Within BSE on r2SCAN, NOPF6 [P-1] is found to have a linear dichroism in O K-edge XAS of 15.53 Mb and an energy of the first O K-edge peak below the conduction band minimum (BSE) of 8.1 eV.
Within BSE on r2SCAN, OF2 [Aea2] is found to have a linear dichroism in O K-edge XAS of 18.21 Mb and an energy of the first O K-edge peak below the conduction band minimum (BSE) of 8.6 eV.